Compound & Symmetry & Case & Functional & Remark & ΔE_f(q = 0) with the Fermi energy at the VBM [eV] & ΔE_f(q = -1) with the Fermi energy at the VBM [eV] \\
\hline
stannous monofluorophosphate & P21/c, #14 & Li substituting for Sn (Li_Sn), at the allowed chemical potentials that minimize its formation energy & r2SCAN+rVV10 with HSE06 band edges & further charges may be stable & 1.67 & 2.96 \\